Calculated properties

Formula & Symmetry & Functional & Remark & Formation energy [eV/atom] \\
\hline
BaY & P$\bar{6}$m2 & HSE06 hybrid DFT & - & 0.34 \\
Al$_{5}$P$_{4}$As & I$\bar{4}$m2 & SCAN & doubtful: it includes the strain energy of another functional's geometry & -0.72 \\